With DFT (PBEsol), we obtain for titanium atoms randomly occupying ruthenium lattice sites in Ru [P63/mmc] (3.1 defects per 100 lattice sites) a typical dNN(Ti–Ti) of 3.71 Å, a typical interatomic distance from titanium to the closest ruthenium atom of 2.64 Å and a typical dNN(Ru–Ru) of 2.61 Å.